With PBEsol ΔSCF on r²SCAN+rVV10 geometries, we obtain for a surface Ti atom (bonded to 5 N, and to Co of the adsorbate; level with the adsorbate-free surface's top heavy atom) beside the adsorbed product of the step CCTBA → CO* + C11H10Co2O5* (CCTBA dissociates at its Co-C bond) on bare, unpassivated (100) TiN (coverage 0.86 × 10¹⁴ cm⁻²) (remark: its lab check passed, but had no case like this; the product may have lower forms) a core-level Ti 2p3/2 binding-energy shift (relative to the substrate's own line) of 0.22 eV.

With PBEsol ΔSCF on r²SCAN+rVV10 geometries, we obtain for a surface Ti atom (bonded to 6 O; 1.4 Å below the adsorbate-free surface's top heavy atom; one of 2 alike) beside intact adsorbed HfF4 on TiO2(001) (anatase, hydroxylated, terminal OH at 4.7 nm⁻²) (coverage 0.78 × 10¹⁴ cm⁻²) (remark: its lab check passed, but had no case like this; the real surface's full reconstruction is left out; less sure for a transition metal in a compound) a core-level Ti 2p3/2 binding-energy shift (relative to the substrate's own line) of -0.06 eV.